Simulation summary

Compound & Symmetry & Method & Result \\
\hline
Pt₁₄CuGe(101) surface & P4/mmm & RPBE & E_ad of S using RPBE -1.66 eV \\
Fe5Pt4Au & P4/m & DFT-r2SCAN & cell volume per atom 14.1 Å³/atom \\